First-principles data

(100)-oriented La₂AuGaAl₆ surface (P4mm, #99), outermost layer LaGaAl₃, subsurface LaAuAl₃ by r2SCAN => work function 3.85 eV